DFT results

| crystal | space group | system | theory | result | experimental value |
|---|---|---|---|---|---|
| Pt64B | No. 225 | non-spin-polarized | DFT-r2SCAN | D_calc 21.01 g/cm³; cohesive energy 5.69 eV/atom; Fermi-level density of states 1.892 per eV per atom | - |
| HgCd4S5 | R3m | - | DFT-r2SCAN | D_calc 5.29 g/cm³; energy relative to the most stable decomposition products 10 meV atom⁻¹; cohesive energy 2.63 eV/atom | HgCd4S5 (phase not stated): density 5.492 g/cm³ (orthorhombic, X-ray density from lattice parameters) |
| NaCuAu | No. 129 | - | r2SCAN+rVV10 | D_calc 8.38 g/cm³; cohesive energy 3.03 eV/atom; Fermi-level density of states 0.353 per eV per atom | - |
| Ba24Hf5VO36 | No. 2 | - | DFT-r2SCAN | D_calc 6.68 g/cm³; energy relative to the most stable decomposition products 62 meV atom⁻¹; cohesive energy 5.92 eV/atom | - |
| SrZnCo(PO4)2 | No. 2 | - | r2SCAN+U | D_calc 4.32 g/cm³; energy relative to the most stable decomposition products 10 meV atom⁻¹ | - |
| La3CuSiS7 | No. 173 | - | DFT-r2SCAN | D_calc 4.48 g/cm³; energy relative to the most stable decomposition products -54 meV atom⁻¹; cohesive energy 5.31 eV/atom | - |
| Fe5GaAl4 | No. 123 | - | DFT-r2SCAN | D_calc 5.93 g/cm³; energy relative to the most stable decomposition products 5 meV atom⁻¹; cohesive energy 4.28 eV/atom; Fermi-level density of states 0.21 per eV per atom | - |
| NiPdGe | No. 62 | - | DFT-r2SCAN | D_calc 9.82 g/cm³; energy relative to the most stable decomposition products 26 meV atom⁻¹; cohesive energy 4.62 eV/atom; Fermi-level density of states 0.20 per eV per atom | NiPdGe (PbFCl type, P4/nmm): density 9.74 g/cm³ (X-ray density, X-ray diffraction) |